Simulation summary

electron-induced ion-pair dissociation of gaseous GeH$_{2}$(PH$_{3}$) into PH$_{3}$⁺ and GeH$_{2}$⁻ / r2SCAN-D4//ωB97X-D3(BJ) (remark: not checked against measurements) / thermochemical threshold at 0 K 9.41 eV
non-crystalline Si$_{2}$N$_{2}$O, reaction Si-O + HF → Si-F + H-O of one molecule with one Si-O bond, scissile bond of 1.63 Å chosen to give a low-energy transition structure, attacked Si center bearing 3 O and 1 N, departing O 2-fold coordinated by Si with a bond angle of 120° / rev-vdW-DF2 on r2SCAN+rVV10 geometries (remark: barely checked against measurements; a learned potential made the glass; probably about 0.2 eV too low, to judge by coupled cluster on molecules; the attacked bond doesn't fully break) / ΔE‡ (relative to the separated gas molecule and glass) 0.09 eV / E$_{act}$ with respect to the molecule's most favorable state next to the bond 0.61 eV